DFT results

ZnO(10-10) (wurtzite, hydroxylated, terminal OH 3.0/nm², bridging OH 3.0/nm², H₂O 3.0/nm²), band of the Zn-O stretch of OH2 bonded to Zn (mixed with the antisymmetric Zn-O stretch of OH bonded to three Zn; 4 modes per cell), 1.3 nm² cell by DFT-PBEsol → mean internuclear distance r of the bonds taking part in the stretch 2.009 Å
α-cristobalite SiO₂(101) with a single-silanol density of 4.9 nm⁻², band of the C-C stretch of CH3 bonded to C (mixed with the rock of CH3 bonded to C; the higher in wavenumber of 2 such; 2 modes per cell) at the reacting site after the step O-SiMe3* + [AlMe2(OiPr)]2 → O-Al2Me3(OiPr)2* + SiMe4 (earlier: SiMe3(NMe2) binds at O-H and loses NMe2 as HNMe2), 1.6 nm² cell by DFT-PBEsol (remark: the product may have lower forms) → mean internuclear distance r of the bonds taking part in the stretch 1.514 Å
amorphous InGaZnO₄ with no adsorbates, band of the symmetric C-H stretch of CH3 bonded to Ga (one mode per cell) at the reacting site after the step AlMe2* → AlMe* + Me* (earlier: AlMe3 monomer dissociates at its bond to Me), 1.2 nm² cell by r²SCAN+rVV10 (remark: one small patch, and a learned potential made the glass; the product may have lower forms) → mean internuclear distance r of the bonds taking part in the stretch 1.092 Å, bond-parallel Cartesian force constant k∥ between the two bonded atoms 30.6 eV/Å²
adsorbate-free Ru(0001), band of the symmetric Ru-C stretch of CH3 bonded to three Ru (one mode per cell) at the reacting site after the step OMe* → O* + CH3* (earlier: OMe is adsorbed alone), 1.0 nm² cell by DFT-PBEsol (remark: the product may have lower forms) → mean internuclear distance r of the bonds taking part in the stretch 2.239 Å
(10-10) surface of β-Si₃N₄ bearing 4.5 NH₂ and 4.5 NH per square nanometer, band of the symmetric N-C stretch of CH3 bonded to N (3 modes per cell) at the reacting site after the step N-H* + Hf(NMe2)4 → N-Hf(NMe2)3* + HNMe2, 1.3 nm² cell by DFT-PBEsol (remark: the product may have lower forms) → mean internuclear distance r of the bonds taking part in the stretch 1.442 Å
adsorbate-free Ir(111), band of the Ta-Cl stretch of Cl bonded to Ta (one mode per cell) at the reacting site after the step TaCl5 → TaCl4* + Cl*, 1.0 nm² cell by rev-vdW-DF2 (remark: the product may have lower forms) → mean internuclear distance r of the bonds taking part in the stretch 2.301 Å
hydroxylated monoclinic ZrO2(001), with 7.5 bridging OH per nm², band of the symmetric Zr-O stretch of OH bonded to Hf and two Zr (one mode per cell) at the reacting site after the step O-H* + HfCl4 → O-HfCl3* + HCl, 1.1 nm² cell by rev-vdW-DF2 (remark: the product may have lower forms) → mean internuclear distance r of the bonds taking part in the stretch 2.272 Å
otherwise H-terminated Si(001)-2×1, band of the Si-H stretch of SiH3 bonded to Si (mixed with the Si-H stretch of SiH3 bonded to C; one mode per cell) at the reacting site after the step Si2H6(g) → SiH3* + SiH3* (at the two atoms of one dimer (bare Si and bare C)), 2.4 nm² cell by rev-vdW-DF2 (remark: the product may have lower forms) → mean internuclear distance r of the bonds taking part in the stretch 1.497 Å
adsorbate-free α-Al₂O₃(0001), band of the Si-O stretch of O bonded to three Al and Si (mixed with the symmetric Al-O stretch of O bonded to three Al and Si; one mode per cell) at the reacting site after the step SiMe2(NMe2)2 → SiMe2(NMe2)* + NMe2*, 1.4 nm² cell by DFT-PBEsol (remark: other bonds also changed, which the equation doesn't show; the product may have lower forms) → mean internuclear distance r of the bonds taking part in the stretch 1.720 Å
GaN(0001), with three Cl for every four top Ga atoms, band of the Ga-Cl stretch of Cl bonded to Ga (3 modes per cell), 1.0 nm² cell by DFT-PBEsol (remark: the slab has an unscreened polarization field) → mean internuclear distance r of the bonds taking part in the stretch 2.170 Å
adsorbate-free Rh(111), band of the C-H stretch of CH2 bonded to C and two Rh (mixed with the C-H stretch of CH3 bonded to C; the higher in wavenumber of 2 such; one mode per cell) at the reacting site before the step Et* + H* → C2H6 (earlier: C2H6 dissociates at a bond to H), 1.0 nm² cell by r²SCAN+rVV10 → mean internuclear distance r of the bonds taking part in the stretch 1.098 Å, bond-parallel Cartesian force constant k∥ between the two bonded atoms 29.1 eV/Å², share of the assigned vibration in the band 72 %
hydroxylated (-111) surface of monoclinic HfO₂ with 2.3 terminal OH/nm² and 2.3 bridging OH/nm², band of the antisymmetric Si-Cl stretch of Cl bonded to Hf and Si (mixed with the antisymmetric Hf-O stretch of O bonded to three Hf and Si; one mode per cell) at the reacting site after the step O-H* + Si2Cl6 → O-Si(SiCl3)Cl2* + HCl (SiCl3 = trichlorosilyl), 1.3 nm² cell by DFT-PBEsol (remark: the product may have lower forms) → mean internuclear distance r of the bonds taking part in the stretch 2.230 Å